Calculated properties

formula	symmetry	functional	volume per atom [Å^3/atom]
CdZrO3	Pnma	DFT-r2SCAN	13